Calculated properties

cubic PtRh$_{3}$ in Pm$\bar{3}$m | r2SCAN+SOC | electronic density of states near the Fermi level (within about 0.2 eV): 1.435 states/eV per atom | Fermi-surface average of v$_{F}$: 4.027 10⁵ m/s
orthorhombic scandium digermanide (ScGe$_{2}$) in Cmcm, +1.2% uniaxial strain along [001] | LDA (VWN) | electronic density of states near the Fermi level (within about 0.2 eV): 0.413 states/eV per atom
KNaSn2Bi2 in P4mm | AM05 | electronic density of states near the Fermi level (within about 0.2 eV): 0.445 states/eV per atom
Nb5Ni in Cmmm, at 20 GPa | r2SCAN+rVV10 | electronic density of states near the Fermi level (within about 0.2 eV): 0.848 states/eV per atom
rhombohedral tungsten diboride (WB$_{2}$) in R$\bar{3}$m | DFT (LDA) | electronic density of states near the Fermi level (within about 0.2 eV): 0.299 states/eV per atom
In3AlNAs3 in Cm | MS-PBEl | electronic density of states near the Fermi level (within about 0.2 eV): 0.083 states/eV per atom
cubic Mg$_{2}$Pt$_{6}$B in Fm$\bar{3}$m | DFT-PBEsol | electronic density of states near the Fermi level (within about 0.2 eV): 0.529 states/eV per atom | VRH shear modulus G: 63.86 GPa | Young's modulus (Voigt–Reuss–Hill average): 173.9 GPa | elastic modulus C$_{11}$: 288.8 GPa | elastic modulus C$_{12}$: 169.2 GPa | elastic modulus C$_{44}$: 66.73 GPa
tetragonal Au$_{6}$Pd in P4/mmm | DFT-HSE06 | electronic density of states near the Fermi level (within about 0.2 eV): 0.233 states/eV per atom
tetragonal CaAg$_{2}$Ge$_{2}$ in I4/mmm | TM | electronic density of states near the Fermi level (within about 0.2 eV): 0.293 states/eV per atom
hexagonal CaYPt$_{4}$Ga$_{2}$ in P$\bar{6}$m2 | HSE12s | electronic density of states near the Fermi level (within about 0.2 eV): 0.418 states/eV per atom
tetragonal LuScIn in P4/nmm | r2SCAN+SOC | electronic density of states near the Fermi level (within about 0.2 eV): 0.883 states/eV per atom
EuCa2Zn2 in Cmmm | DFT-r2SCAN | electronic density of states near the Fermi level (within about 0.2 eV): 0.880 states/eV per atom | spin polarization near E$_{F}$: 4.93 % | maximum site-projected spin moment: 7.098 μ_B
cubic ZrPtRuZn in F$\bar{4}$3m | HSEsol | electronic density of states near the Fermi level (within about 0.2 eV): 0.068 states/eV per atom
cubic NbRhCu$_{4}$ in F$\bar{4}$3m, at 3 GPa | HSE12 | electronic density of states near the Fermi level (within about 0.2 eV): 0.098 states/eV per atom
orthorhombic Ti$_{3}$Mn in Immm, at 6 GPa | BEEF-vdW | electronic density of states near the Fermi level (within about 0.2 eV): 0.970 states/eV per atom | Fermi-surface average of v$_{F}$: 2.709 10⁵ m/s
Ti6InSi in P-6m2 | WC | electronic density of states near the Fermi level (within about 0.2 eV): 0.855 states/eV per atom